Computed values

Calculations on BaCaH4 (Pmn21) with PBEsol+D3(BJ) yield a directionally averaged hole effective mass (harmonic mean) of 1.067 m_0. With r2SCAN+rVV10, we obtain for D03 Fe3Ga (Fm-3m) a net magnetic moment μ of 1.80 μB/atom. Calculations on CdHgZnSe3 (Imm2, no. 44) (-2.25% uniaxial deformation along [100], cell otherwise fixed) with GGA-PBE yield a calculated Eg of 0.00 eV. With RPBE+D3, we obtain for Mg5ZnO6 (Amm2, no. 38) a calculated minimum direct energy gap of 3.183 eV.